Computed values

## hydroxylated α-Al2O3(0001), with 15.3 bridging OH per nm², Cl atom (in Cl3Ta; bonded to Ta; accepting an H bond from O; one of 2 alike) of the adsorbed product of the step O-H* + O-TaCl4* → (O)2TaCl3* + HCl (earlier: TaCl5 binds at O-H and loses Cl as HCl), coverage 0.73 per nm²
r²SCAN ΔSCF on r²SCAN+rVV10 geometries results
remark: its lab check passed, but had no case like this; the product may have lower forms
BE(Cl 2p3/2) relative to E<sub>vac</sub> of the surface prior to adsorption (single-line experimental calibration): 202.59 eV

## a Si dangling bond (backed by three O) near the interface of SiO2 on Si0.5Ge0.5(001) strained to Si, 3.6 Å into the amorphous SiO2 from interface 2, total charge 0, reaction: Si-H + H′2 → Si-H′ + HH′
r2SCAN meta-GGA results
remark: one path at one site in one model; an end point may not be fully relaxed; the path dips below its end; only H's modes are counted; the same calculation in HSE06 missed its lab check
forward-barrier shift from zero-point motion with hydrogen: -0.016 eV
ZPE correction to the forward barrier (D): -0.011 eV
zero-point energy correction to the reverse barrier for hydrogen: 0.030 eV
zero-point vibrational energy correction to the reverse activation barrier, deuterium isotope: 0.021 eV
ΔE<sub>ZPE</sub> (reaction, H): -0.046 eV
zero-point vibrational energy (ZPVE) correction to the energy of reaction, deuterium case: -0.033 eV